Computed values

Crystal	Symmetry	Theory	Remark	Result
monoclinic ScTi4N5	C2/m, no. 12	DFT-r2SCAN	-	shear modulus of elasticity 192 GPa; Young modulus 468 GPa
InGa3N4 (010) [wurtzite (11-20)] on TiO2 (112) (I41/amd)	-	r2SCAN+rVV10 with HSE06 band edges	-	valence band lineup (InGa3N4 measured from TiO2) 1.42 eV; conduction band lineup (InGa3N4 measured from TiO2) 0.0184 eV
GaAs/GaAsSb (Sb content 6.25%) heterojunction, pseudomorphic on AlAs0.875P0.125(001)	-	HSE06 with spin–orbit coupling	-	conduction band lineup (GaAs0.9375Sb0.0625 measured from GaAs) -0.0558 eV; valence band lineup (GaAs measured from GaAs0.9375Sb0.0625) -0.116 eV; calculated Eg(GaAs) 1.31 eV; calculated Eg(GaAs0.9375Sb0.0625) 1.14 eV
P63/mmc NiAs(10-10) on Pm-3m NiAl(110)	-	r2SCAN+rVV10	-	work per unit area to separate the interface into two free surfaces 1.87 J/m2; shortest distance across the interface 2.35 Å; work function of NiAs minus that of NiAl 0.0471 eV
CaO (100) on Cu3NbSe4 (100)	-	r2SCAN+rVV10 with HSE06 band edges	-	valence band lineup (CaO measured from Cu3NbSe4) -0.994 eV; conduction band lineup (CaO measured from Cu3NbSe4) 2.17 eV
rhombohedral Sc5Ti3N8	R-3m, no. 166	DFT-r2SCAN	-	shear modulus of elasticity 187 GPa; Young modulus 447 GPa
Rb2O (110) on a TlSbTe2 (10-14) substrate	-	r2SCAN+rVV10	-	work per unit area to separate the interface into two free surfaces 0.745 J/m2; shortest distance across the interface 2.00 Å; interface dipole potential step ΔV -2.79 eV
Mg2V2O7 (001) on a t-HfO2 (001) substrate	-	r2SCAN+rVV10	-	work per unit area to separate the interface into two free surfaces 1.13 J/m2; shortest distance across the interface 1.96 Å; interface dipole potential step ΔV -0.975 eV
MoSe2 (0001) on BaMgF4 (010)	-	r2SCAN+rVV10 with HSE06 band edges	-	valence band lineup (MoSe2 measured from BaMgF4) 4.90 eV; conduction band lineup (MoSe2 measured from BaMgF4) -3.17 eV
TaB2 on AlP(110)	-	r2SCAN with HSE06 band edges	this method failed a lab check: a barrier's change between two contacts on one III–V crystal; this method failed a lab check: a barrier's change between two nitrides or other such compounds on Si or Ge	Schottky barrier Φn 0.613 eV; Schottky barrier Φp 1.65 eV
Nb2Se3 (10-1) on a Ga2AsP (100) [zincblende (110)] substrate	-	r2SCAN+rVV10	this method failed a lab check: work of separation	work per unit area to separate the interface into two free surfaces 0.304 J/m2
PbI2 on WSi2N4	-	r2SCAN+rVV10 with HSE06 band edges	this method failed a lab check: barrier for holes	valence band lineup (WSi2N4 measured from PbI2) 1.11 eV
I-42d CuGaSe2(101) on C2/m AlWO4(20-1)	-	r2SCAN+rVV10	-	work per unit area to separate the interface into two free surfaces 0.756 J/m2; shortest distance across the interface 1.96 Å; interface dipole potential step ΔV -0.417 eV
HoS (100) on a WO3 (001) substrate	-	r2SCAN+rVV10	this method failed a lab check: work of separation	work per unit area to separate the interface into two free surfaces 1.87 J/m2
BeSnAsP	Cc	DFT-r2SCAN	-	volume per atom 21 Å3/atom
Hf (0001) on a HgCdTe2 (001) [zincblende (100)] substrate	-	r2SCAN+rVV10	-	shortest distance across the interface 2.76 Å; interface dipole potential step ΔV 0.419 eV